Q: What does VASP (PBEsol) give for 4H-SiC, doped with 10^17.5 cm⁻³ Al, grown at 1200 °C with anion share 1 and 10^−1 bar of hydrogen, annealed at 1200 °C (remark: hydrogen from H2 or its compound with the anion, whichever gives it the lower chemical potential)?
A: The log₁₀(p/cm⁻³) is 17.09 and the chemical potential excess over saturation is -0.976 eV.